DFT results

Crystal	Case	Method	Br–Al bond length to the surface before the recoil [Å]	q(Br) of the kicked atom (Bader partitioning, before recoil) [e]	Mean Bader charge ⟨q_Al⟩ of its bonding partners before the recoil [e]
clean Al(111) surface after addition of 4.8 Br/nm²	recoil ejection of Br from the surface, kick along the outward normal to the Br atom, which has 1 Br-Al bond to the surface and is outermost, 0.83 nm² cell at 0 K	r²SCAN	2.30	-0.77	1.98